DFT results

* GaInPd2 [No. 194], (10-10) facet, d_slab = 10.8 Å: HSE06 theoretical band gap 0.0 eV
* LiTaIrAl [F-43m]: HSE06 theoretical band gap 1.1 eV
* CuZr8 [No. 139]: MEAM (force field) volume 22 Å³/atom
* BaH4O2Br2 [C2/c], neutral H vacancy (site 1 of 2), 36-atom cell: PBE0 theoretical gap between filled and empty levels 3.244 eV, net spin moment of the cell 1 μB, largest spin moment on one atom 0.521 μB
* manganese(II) antimonate [No. 162], (11-20) facet, d_slab = 5.2 Å: SevenNet-l3i5 (machine-learned potential) surface energy 1.1 J/m2
* Zr2TaSe5Te [Cm]: r²SCAN+rVV10 density of states within about 0.4 eV of the Fermi level 0.368 states/eV per atom
* Cr2MnGeS6 [No. 146]: r²SCAN+rVV10 theoretical widest gap near the Fermi level 0.282 eV, theoretical gap between filled and empty levels 0.106 eV
* Nb2Mg2O7 [No. 2], neutral V_O (site 5 of 7), 44 atoms/cell: DD-RSH-CAM theoretical widest gap near the Fermi level 3.376 eV, theoretical gap between filled and empty levels 3.258 eV